Simulation summary

1. SiO$_{2}$ (silicon dioxide) (space group No. 5): DFT-PBE shortest Si nearest-neighbor distance 1.616 Å
2. SiGe (space group No. 8): DFT-PBEsol shortest Si nearest-neighbor distance 2.350 Å
3. Si (silicon) (space group No. 12): DFT-PBE shortest Si nearest-neighbor distance 2.330 Å
4. SiS$_{2}$ (silicon disulfide) (space group No. 14): PBE+D3(BJ) shortest Si nearest-neighbor distance 2.134 Å